Calculated properties

We ran r²SCAN on Ir3Pb2SrO11 in Pn-3, No. 201 (remark: the magnetic order is undecided) and found that its largest atomic moment is 0.30 μB, its magnetisation is 0.01 T, its size of the spin polarisation at Fermi level is 29 % and its lead of parallel spins over the best other order is -3 meV per magnetic atom.